According to HSE06 ΔSCF on r²SCAN geometries, Be on In's site next to Si on In's site in zinc-blende InP [F-43m] (charge 0, atom: Be with 4 P at 2.22 to 2.37 Å, part of the defect) (remark: such values missed their lab check, which had only other elements; one k-point can split like atoms by about 0.3 eV) has a ΔE_B(Be 1s) relative to Be_In (q = -1) of 0.44 eV. According to r²SCAN, an O atom (bonded to 3 Ga; 2.86 Å from the defect) at an O vacancy (charge 0; the missing O was bonded to 2 Ga; nearest metals Ga at 1.4 Å, Ga at 1.6 Å, Ga at 2.7 Å, Ga at 3.6 Å and Ga at 3.6 Å) in a-Ga2O3 (remark: such values missed their lab check; a learned potential made the glass) has a ¹⁷O QCC (C_Q) of 6.53 MHz and a quadrupolar asymmetry parameter η_Q of 0.42. At the r²SCAN level, an O atom (bonded to 3 In and 1 Zn; to 2 In and 1 Zn without the defect; 3.34 Å from the defect) at an O vacancy holding two H (charge 0; as two H on metals; the missing O was bonded to 1 In and 3 Zn; nearest metals Zn at 1.8 Å, In at 1.8 Å, Zn at 2.2 Å, Zn at 2.7 Å and In at 3.2 Å) in a-In-Zn-O (cation ratio In:Zn = 1:2) (remark: not checked against measurements; a learned potential made the glass; with the core hole its sign may differ) shows an O 1s BE shift (initial state only) vs. mean O BE of the defect-free film of 0.20 eV and an O 1s binding energy shift in the initial-state approximation, relative to the same atom without the defect of -0.01 eV. According to PBEsol on r²SCAN geometries, an extra Ag atom in amorphous Ga2O3 (Fermi level at mid-gap) (remark: not checked against measurements; a learned potential made the glass) has a stable charge state q of 1 e. At the RPBE ΔSCF on r²SCAN+rVV10 geometries level, a C atom (in C8H13Pt; bonded to 3 C) of reacted Pt(MeCp)Me3 (split into C8H13Pt (on Ta) and CH3 (on Ta)) on bare (110)-oriented tantalum surface (areal coverage of 0.81 per square nanometer) (remark: its lab check passed, but had no case like this; other products may be lower) shows a C 1s binding energy (referenced to the Fermi level, calibrated to one measured line) of 284.11 eV. According to r²SCAN ΔSCF on HSE06 geometries, an Al atom (bonded to 5 O at 1.77 to 1.94 Å; 2.3 Å from the defect's centre; 2.1 Å into the amorphous Al2O3 from the interface) at interstitial H (charge +1; 1.9 Å into the amorphous Al2O3 from the interface) in a stack of bilayer of a-HfO2 on top of a-Al2O3 (remark: atoms' shifts narrowly missed their lab check; one small model of the interface; the frozen core made Al's shifts 12% off in test molecules) has an Al 2p BE shift (reference: mean peak position inside the amorphous Al2O3, defect absent) of 0.88 eV. At the PBEsol on rescaled r²SCAN geometries level, O trapped at a vacancy of Ni in NiSi [Pnma] (O next to 3 Si, including the vacancy's formation, O taken from H2O with release of H2, removed Ni referred to the pure element) (remark: not checked against measurements) shows a solution energy E_sol excluding zero-point energy of 2.65 eV and an E_sol incl. r2SCAN ZPE of 2.44 eV. According to HSE06-D3(BJ), the band of the Si-N stretch of NH2 bonded to Si (mixed with the motion of the slab's own bonds; 2 modes per cell) at the reacting site after the step N-H* + RuCp2 → N-Ru(C5H5)* + CpH on NH2/NH-terminated β-Si3N4(0001) (6.0 NH2 nm⁻², 6.0 NH nm⁻²) (computational cell 1.5 nm² in area) (remark: not checked against measurements; the product may have lower forms) has an out-of-plane IR intensity per cell of 9.4 km/mol. At the optB88-vdW on rev-vdW-DF2 geometries level, an ordered monolayer of the alkyne C8H6 (R-C≡CH → RCC* + ½ H2, R = phenyl) on bare (111)-oriented aluminum surface (4.84 × 10¹⁴ molecules/cm², 2 per cell) (remark: not checked against measurements; noisy by about 0.05 eV) shows a work function of the unfunctionalized surface of 4.21 eV. According to HISS, a vacancy on the C site near the SiO2-on-4H-SiC(1-100) interface (site bonded to 1 O + 3 Si, 4H-SiC region, 0.2 Å from interface 1) (remark: one site in one model; the defect moves or rebonds away from this site; its rebonding leaves an atom further out short of a bond; the same calculation in HSE06 missed its lab check) has a defect effective U parameter centered on charge state +1 of 2.11 eV and a defect effective U parameter centered on charge state 0 of 2.35 eV. At the r²SCAN level, a Ga atom (bonded to 4 O; 3.87 Å from the defect) at an O vacancy holding one H (charge +1; as H on metal; the missing O was bonded to 3 Ga; nearest metals Ga at 1.7 Å, Ga at 1.9 Å, Ga at 2.2 Å, In at 3.2 Å and Ga at 3.7 Å) in a-In-Ga-O (cation ratio In:Ga = 1:2) (remark: such values missed their lab check; a learned potential made the glass; includes a lasting rearrangement of the glass) shows a ⁷¹Ga quadrupole coupling constant (C_Q) of -17.0 MHz and a quadrupolar asymmetry parameter η_Q of 0.43. At the PBE0-D3(BJ)//ωB97X-D3(BJ) level, the gas-phase dissociative electron attachment e⁻ + Ti(OMe)4(SMe2) → Ti(OMe)4⁻ + Me2S (remark: not checked against measurements) shows a thermodynamic threshold energy at 0 K of -0.01 eV. According to r²SCAN, Ni replacing Si at the (131) twin boundary of C54-type TiSi2 (solute coverage 1.37 nm⁻², axes a < b < c) has a minimum Ni-Si internuclear distance of 2.32 Å, a minimum Ni-Ti internuclear distance of 2.52 Å, a Bader charge on the nickel solute of -0.68 e and a change in grain boundary normal expansion with respect to the clean boundary of -0.04 Å. According to r²SCAN, the Mg_{Al}-C_{Al} complex in alpha-alumina (lowest-energy configuration for each charge state) (remark: not checked against measurements) has a relaxation volume of the defect with charge +1, electron chemical potential at the VBM of 6.6 Å3 and a relaxation volume in charge state +1 with the Fermi level at the conduction band minimum of 14.6 Å3. At the r²SCAN level, interstitial N next to a vacancy of Al in Pd2Al3 [P-3m1] (vacancy on the 1a Al site) (remark: not checked against measurements; a lower pair with a displaced host atom isn't counted; only metastable, as the same atoms are lower as a pair) shows a ΔE_f relative to the most stable N site (Pd-rich limit set by E_f = 0 for a native defect) of 2.06 eV, a ΔE_f relative to the most stable N site (Al-rich limit set by E_f = 0 for a native defect) of 3.46 eV and a defect formation energy relative to the lowest-energy N site, with chemical potentials halfway between their extremes of 2.58 eV. At the ωB97M-V//PBE0-D3(BJ) level, the gas-phase reaction [RhCl(CO)2]2 → 2 RhCl(CO)2 (remark: not checked against measurements) shows a Δ_dissH(298 K) of 255.8 kJ/mol, a reaction free energy at 298 K and 1 bar of 195 kJ/mol, a reaction free energy at 500 K and 1 bar of 153 kJ/mol and a reaction free energy at 700 K and 1 bar of 110 kJ/mol.